Computed values

* orthorhombic ordered Cd0.6Hg0.4S (Imm2, orthorhombic): PBEsol calculated band gap E_g 0.23 eV
* CaPtSiGe2 (I4mm), (100) surface, 4.4 Å film: LDA calculated band gap E_g 0.00 eV
* monoclinic LaPdAuSn2(010) surface (P21/m, monoclinic), 9.2 Å thin film: HISS+SOC calculated band gap E_g 0.00 eV
* tetragonal CeAu4Zn2(100) surface (I4/mmm, tetragonal), 10.4 Å thin film: PBEsol calculated band gap E_g 0.00 eV
* tetragonal FeCo5Ni2 (I4/mmm, tetragonal): PBEsol calculated band gap E_g 0.00 eV
* triclinic H6Cd2SeSBr6 (P1, triclinic): HSE06+D3(BJ) calculated band gap E_g 3.67 eV
* trigonal Pb5SnS4Se2 (P-3m1, trigonal): SOGGA (remark: doubtful: the gap is so narrow that the bands may be crossed or inverted) calculated band gap E_g 0.07 eV
* tetragonal La2Hf2O5Se2(101) surface (I4/mmm, tetragonal), 8.0 Å thin film: HSE06 calculated band gap E_g 2.84 eV